DFT results

r²SCAN run on CaY₄Rh₅ [P4/mmm] finished: absorptive part of the interband relative permittivity at 3 eV = 8.3, absorptive part of the interband relative permittivity at 5 eV = 9.4
r²SCAN+rVV10 run on NiSc₇I₁₂ [R3̄] finished: K_0 = 25 GPa
r²SCAN run on Ti₁₀In₃Sb₃ [P6̄2m] finished: resistivity–mean free path product along the worst axis = 43.7 ×10⁻¹⁶ Ω m²
r²SCAN+rVV10 run on Ba₈As₅ [C2/m] finished: crystal density = 4.05 g/cm^3
r²SCAN run on MnFe₂Zn [P4/mmm] finished: 3d orbital population per Mn atom (occupied states) = 5.7, E_F-referenced center of mass of the occupied Mn 3d partial DOS = -2.26 eV, 3d orbital population per Fe atom (occupied states) = 6.8, E_F-referenced center of mass of the occupied Fe 3d partial DOS = -2.49 eV, 3d orbital population per Zn atom (occupied states) = 10, E_F-referenced center of mass of the occupied Zn 3d partial DOS = -7.60 eV
r²SCAN shifted to the HSE06 gap run on Ca₁₃Y₆F₄₃ [R3] finished: n(E ⊥ c) at 589 nm = 1.71, index of refraction along c at a wavelength of 589 nm = 1.63
r²SCAN+rVV10 run on KSmGeSe₄ [P2₁] (remark: 4f levels left out) finished: distance to the convex hull = 0.0 meV atom⁻¹, crystal density = 4.81 g/cm^3 [lab value: KSmGeSe4 (monoclinic): density = 4.76 g/cm³ (calculated from X-ray cell)]
HSE run on TbYO₂Te [P2₁/m] (remark: 4f levels left out) finished: calculated energy band gap = 2.7 eV
r²SCAN run on La4NiAg3 [Pmm2] finished: resistivity–mean free path product along the worst axis = 26.3 ×10⁻¹⁶ Ω m², spin polarization P of the electric current = -13 %
HSE run on LaCr(PO₄)₂ [P3̄] finished: maximum absolute local magnetic moment on Cr (atomic-sphere integration) = 2.45 Bohr magnetons
r²SCAN run on Sr₃Pd₃Ga [C2/m] finished: resistivity–mean free path product along the worst axis = 47.2 ×10⁻¹⁶ Ω m²
r²SCAN run on Ag3RuCl2F6 [C2/m] finished: electron effective mass at 16° from [101] = 5.2 m0, electron effective mass along the b axis = 12 m0